Computed values

BiInSe3 (Pnma), (100) face, d_slab = 9.8 Å
functional: LDA
electron affinity (EA): 5.28 eV

BCuTi (Cmcm)
functional: GGA-PBEsol
bulk modulus K: 197 GPa

zinc cyanamide (R-3m), neutral C-on-N antisite, relative to the pure elements, supercell of 32 atoms
functional: GGA-PBEsol
remark: doubtful
defect formation enthalpy ΔHf: 3.05 eV

AsIrZr (P-62m), (10-10) face, d_slab = 22.7 Å
functional: SCAN+rVV10
electronic density of states near the Fermi level (within about 0.2 eV): 0.488 states/eV per atom

ordered InP0.8As0.2 (I-4), (100) face, d_slab = 18.7 Å
functional: r²SCAN
average nearest-neighbor distance: 2.535 Å
z_max − z_min of the slab's atomic positions: 18.14 Å
shortest interatomic distance: 2.236 Å

ordered Ge0.5Si0.5O2 (Cmmm), H incorporated on the O sublattice (next to 1 Ge and 2 Si), 1 out of 16
functional: GGA-PBEsol
substitution energy E_sub: 6.05 eV

Co3Si (Cmcm), (110) face, d_slab = 14.2 Å
functional: N12
remark: doubtful: it includes the strain energy of another functional's geometry
surface energy γ: 2.53 J m⁻²

Al2CuGaHf3Rh2 (Cm), neutral Hf-on-Rh antisite, relative to the pure elements, supercell of 27 atoms
functional: GGA-PBEsol
defect formation enthalpy ΔHf: 3.66 eV

AuPd8Zn2 (C2/m)
functional: GGA-PBEsol
lowest zone-centre optic mode frequency (negative when imaginary): 83.05 cm-1

Al6FeMn3Pt2 (I4mm)
functional: PET-OMat-S (machine-learned potential)
bulk modulus K: 148 GPa

Fe4NbP4Zr3 (Pm)
functional: HSE
theoretical band gap Eg: 0.00 eV

TiPd3 (I4/mmm), (100) surface, 3.9 Å film
functional: HSE
vacuum work function: 4.63 eV

CoPt2Cu2 (R-3m)
functional: LDA
electronic density of states near the Fermi level (within about 0.2 eV): 0.795 states/eV per atom
spin polarisation in the vicinity of the Fermi level: -52.87 %
maximum atom-resolved spin moment: 1.782 μB

Ag2AlPd2 (I4/mmm), (110) face, d_slab = 4.1 Å
functional: r²SCAN
average nearest-neighbor distance: 2.630 Å
z_max − z_min of the slab's atomic positions: 2.166 Å
shortest interatomic distance: 2.515 Å

Ba3Nb2O9Sr (P-3m1), Pt incorporated on the Nb sublattice, 1 out of 4
functional: SCAN+rVV10
remark: doubtful: it includes the strain energy of another functional's geometry
substitution energy E_sub: 8.77 eV

Al6Ir3Rh (P3m1)
functional: LDA
electronic density of states near the Fermi level (within about 0.4 eV): 0.475 states/eV per atom

Li6S2Se (I4/mmm)
functional: GGA-PBEsol
cell volume per atom: 16.2 Å³/atom

Y2Cu2Ge (C2/m)
functional: PET-OMAD-S (machine-learned potential)
cell volume per atom: 18.9 Å³/atom

ordered In0.4Ga0.6P0.2As0.8 (Imm2)
functional: PET-OMat-S+D3(BJ) (machine-learned potential)
cell volume per atom: 24.5 Å³/atom

La3RuTe2 (I4/mmm), K substituting for La (6-fold site), 1 in 15
functional: PET-MAD-S 1.6 (machine-learned potential)
substitution energy E_sub: 1.28 eV

BiC2SnY4 (P-6m2), (11-20) face, d_slab = 3.6 Å
functional: HISS
remark: doubtful
electron affinity (EA): 2.16 eV

Ti2BN (Cmcm)
functional: GGA-PBEsol
theoretical band gap Eg: 0.00 eV

Ag2Al7La2Sr (C2/m), Pb incorporated on the Ag sublattice, 1 out of 6
functional: r2SCAN+SOC
electronic density of states near the Fermi level (within about 0.4 eV): 0.351 states/eV per atom

hcp silver (P6_3/mmc), substitutional Li atom, 1 out of 36
functional: HSE
substitution energy E_sub: -0.52 eV

Pt5W (Cmmm), (010) face, d_slab = 5.9 Å
functional: r2SCAN+SOC
electronic density of states near the Fermi level (within about 0.2 eV): 1.162 states/eV per atom

Bi2GeSe5Sn (Cm), (010) face, d_slab = 11.6 Å
functional: HSE
theoretical min. direct gap: 1.533 eV

Sr2TiAlO6 (Fm-3m), La substituting for Sr, 1 in 8
functional: HSE
substitution energy E_sub: -4.52 eV

BaAuGe2 (Cmcm), (100) surface, 11.8 Å film
functional: PET-MAD-S 1.6 (machine-learned potential)
surface energy γ: 0.79 J m⁻²

Mn3FeAl4 (P4/mmm), Os substituting for Fe, 1 in 4
functional: r²SCAN
remark: doubtful: it includes the strain energy of another functional's geometry
substitution energy E_sub: -0.40 eV

AuNi2Pt2Sc (Imm2)
functional: MACE-MPA-0 (machine-learned potential)
formation energy per atom: -0.55 eV/atom

NaBC (P63/mmc), (11-20) surface, 8.4 Å film
functional: optB88-vdW
remark: doubtful: it includes the strain energy of another functional's geometry
surface energy γ: 1.69 J m⁻²

Al2IrRu3Ti2 (P4/mmm), neutral Ti monovacancy, 32-atom simulation cell
functional: HSE
electronic density of states near the Fermi level (within about 0.4 eV): 0.350 states/eV per atom